First-principles data

PBEsol gives a neutral O_i center in MgScZr (P4/nmm) (24-atom simulation cell, with respect to the elemental phases) a defect formation energy of -5.70 eV.
AM05 gives C54 TiGe2 (Fddd) (remark: doubtful: it includes the strain energy of another functional's geometry) an energy of formation of -0.53 eV per atom.
HSE06 gives a neutral H_i center in MgLaRu (P31m) (27-atom simulation cell, with respect to the elemental phases) (remark: doubtful: it includes the strain energy of another functional's geometry) a defect formation energy of -0.80 eV.
LDA predicts that Nb5Mo4 (P-3m1) (remark: doubtful: it includes the strain energy of another functional's geometry) has an energy of formation of -0.11 eV per atom.
PBEsol gives a Ga_In center (12-fold site) in CeIrIn5 (P4/mmm) (sublattice concentration 1/20) (remark: doubtful) a net spin moment of the cell of 2.835 μB.
LAK predicts that the (10-10) face of Pb4Cd2Se5Te (P-3m1) (7.4 Å thin film) has a calculated band gap of 1.15 eV.
OFR2 gives a neutral Ba_i center in Ba2Pt3Ga (Pmm2) (24-atom supercell) a density of states within about 0.4 eV of the Fermi level of 0.453 states/eV per atom.
PBEsol predicts that the (1 1 0) face of Rh4CoNi4 (I4/mmm) (10.8 Å thin film) has a calculated band gap of 0.00 eV.